We ran RPBE on tellurium on the arsenic site (site 3 of 3) in In₃Ga₂P₂As₃ [R3m, No. 160] (doped with 16.7% tellurium) and found that its computed electronic gap between occupied and empty levels is 0.000 eV. When ZrSnS₂Se₂ [Pm, No. 6] is calculated with PBE+D3(BJ), the computed electronic gap between occupied and empty levels is 0.000 eV. We ran DFT (LDA) on Hg₃ZnTe₄ (mercury zinc telluride) [P-4m2, No. 115] and found that its computed electronic gap between occupied and empty levels is 0.000 eV. When rhenium nitride tetrachloride [I4, No. 79] is calculated with HSE06@PBE, the computed electronic gap between occupied and empty levels is 2.041 eV. When phosphorus on the selenium site (site 4 of 4) in WMo₃S₄Se₄ [P3m1, No. 156] (doped with 25% phosphorus) is calculated with hybrid DFT (HSE06), the computed electronic gap between occupied and empty levels is 0.000 eV. We ran DFT-PBE on phosphorus on the oxygen site (next to 2 Ge and 1 Sn) in SnGeO₄ [P2₁/c, No. 14] (doped with 6.25% phosphorus) and found that its computed electronic gap between occupied and empty levels is 0.000 eV. When a neutral Se vacancy in SnGe2SeTe2 [P3m1] (24-atom cell) is calculated with WC, the computed electronic gap between occupied and empty levels is 0.000 eV. We ran DFT (r2SCAN) on cadmium on the indium site in InGaAsSb [Pmm2, No. 25] (25% Cd-doped, -1.5% (001) epitaxial strain ({001} in tetragonal indexing)) and found that its computed electronic gap between occupied and empty levels is 0.000 eV. When chlorine on the sulfur site (site 2 of 2) in molybdenum sulfide selenide [C2/m, No. 12] (1 out of 8) is calculated with GFN1-xTB (tight binding), the computed electronic gap between occupied and empty levels is 0.000 eV. We ran hybrid DFT (HSE06) on C substituting for N (site 3 of 4) in In3AlN4 [P3m1] (25% C) and found that its computed electronic gap between occupied and empty levels is 0.000 eV. When a neutral sulfur self-interstitial in 1T-titanium disulfide [P-3m1, No. 164] (biaxial ε_∥ = +1% on (0001), 27 atoms/cell) is calculated with rev-vdW-DF2, the computed electronic gap between occupied and empty levels is 0.124 eV. We ran HSE06@PBE on bismuth on the phosphorus site in langasite-type Ba₃Zn₃P₂TeO₁₄ (1 out of 4) and found that its computed electronic gap between occupied and empty levels is 2.994 eV.